Computed values

SevenNet-0 (machine-learned potential) gives tetragonal lanthanum lutetium aluminum oxide (LaLuAl2O6) [P4/mmm] a bulk modulus B_0 of 198 GPa.
PBEsol+D3(BJ) gives an atomically thin sheet of ZnH2O2 a lowest optical-branch frequency at the BZ center (negative for an imaginary mode) of 239.1 cm^-1.